First-principles data

near-interfacial V_O defect with one H atom added, a-Al2O3 on a-InGa3Zn2O8, 2.6 Å into the amorphous InGa3Zn2O8 from interface 1 | HISS (remark: one site in one model; the glass itself may hold the carrier; the passivant doesn't stay bonded at the defect; includes a wider rearrangement of the stack; the same calculation in HSE06 missed its lab check) | Et − Ev (+3/+1), a-InGa3Zn2O8 3.23 eV
vacant Ga site near the interface of an amorphous HfO2 overlayer on amorphous InGa3Zn2O8, 3.0 Å into the amorphous InGa3Zn2O8 from interface 1 | HSE06 hybrid DFT (remark: one site in one model; a metastable level; the glass itself may hold the carrier; includes a wider rearrangement of the stack; this method missed its lab check) | Et − Ev (0/-1), a-InGa3Zn2O8 2.39 eV | Et − Ev (-1/-3), a-InGa3Zn2O8 2.10 eV